Computed values

We ran r2SCAN+rVV10 on polar orthorhombic (Pca21) HfO₂ (film orientation (101), biaxial strain ε = -1%) and found that its ECN of Hf is 6.8, its average bond distance of Hf to its bonded neighbors is 2.125 angstrom, its ECN of O is 3.4 and its average bond distance of O to its bonded neighbors is 2.123 angstrom.
We ran r2SCAN+rVV10 on tetragonal (P42/nmc) Hf0.5Zr0.5O2 (clamped to the polar phase's (001) plane at -3% biaxial strain, in its own lowest orientation, one quasi-random Hf16Zr16O64 cell) and found that its ECN of Hf is 6.5, its average bond distance of Hf to its bonded neighbors is 2.123 angstrom, its ECN of Zr is 6.6, its average bond distance of Zr to its bonded neighbors is 2.136 angstrom, its ECN of O is 3.3 and its average bond distance of O to its bonded neighbors is 2.129 angstrom.